Calculated properties

## Al8Cu3Nb [No. 21], 12 GPa
WC results
average volume per atom: 14.5 A^3/atom

## Tl2BeSiTe4 [No. 42]
PET-OMat-S (machine-learned potential) results
remark: without LO-TO splitting
highest Γ-point phonon frequency: 426 cm⁻¹